First-principles data

bilayer with MoSeS on top of phosphorene
functional: r2SCAN+rVV10
binding energy: 18.8 meV/Å²
spacing: 3.38 Å
interface dipole: 0.0348 eV

bilayer with BN on top of HgI2
functional: r2SCAN+rVV10
binding energy: 10.7 meV/Å²
spacing: 3.57 Å
interface dipole: -0.107 eV

MgBr2 on Mo0.75W0.25Se2
functional: r2SCAN+rVV10
binding energy: 12.3 meV/Å²
spacing: 3.59 Å
interface dipole: -0.0964 eV

bilayer with BiBrTe on top of ZrS3
functional: r2SCAN+rVV10
binding energy: 13.8 meV/Å²
spacing: 3.56 Å
interface dipole: 0.00517 eV

bilayer with BiTeI on top of GeBi2Te4
functional: r2SCAN+rVV10
binding energy: 12.1 meV/Å²
spacing: 3.65 Å
interface dipole: 0.00483 eV

bilayer with ZrSeS on top of PtSeS
functional: r2SCAN+rVV10
binding energy: 14.1 meV/Å²
spacing: 3.28 Å
interface dipole: -0.0139 eV

bilayer with WSSe on top of WSi2N4
functional: r2SCAN+rVV10
binding energy: 19.4 meV/Å²
spacing: 3.36 Å
interface dipole: 0.129 eV

bilayer with In2Se3-oct on top of WSi2N4
functional: r2SCAN+rVV10
binding energy: 16.8 meV/Å²
spacing: 3.39 Å
interface dipole: 0.496 eV

bilayer with ZrS2 on top of PdSe2
functional: r2SCAN+rVV10
binding energy: 14.1 meV/Å²
spacing: 3.21 Å
interface dipole: 0.142 eV

bilayer with YOI on top of WTeS
functional: r2SCAN+rVV10
binding energy: 13.6 meV/Å²
spacing: 3.65 Å
interface dipole: -0.105 eV

bilayer with SrFI on top of BiOBr
functional: r2SCAN+rVV10
binding energy: 9.44 meV/Å²
spacing: 3.68 Å
interface dipole: -0.00578 eV

GaS on WTe2
functional: r2SCAN+rVV10
binding energy: 14.6 meV/Å²
spacing: 3.73 Å
interface dipole: -0.0128 eV